Formula & Symmetry & System & Method & Result \\
\hline
NbSnPb & Cc & - & PBEsol & bulk modulus B 101 GPa \\
Ag3Cu2Al3 & R3m & - & HSE12s & N(E) within ~0.2 eV of E$_F$ 0.249 states/eV per atom \\
tetragonal In1 Pt6 W1 & P4/mmm & neutral platinum vacancy (V$_{Pt}$) (next to 4 In and 8 Pt), cell size N$_{atoms}$ = 32 & AM05 & N(E) within ~0.4 eV of E$_F$ 0.652 states/eV per atom \\
orthorhombic Ag3 Nb1 Se2 Te2 & Cmm2 & lead-for-silver substitution (Pb$_{Ag}$) (site 2 of 2), substitution level 1/12 & r2SCAN+rVV10 & net μ$_{spin}$ per cell 1 μB; maximum spin magnetic moment on a single atom 0.260 μB \\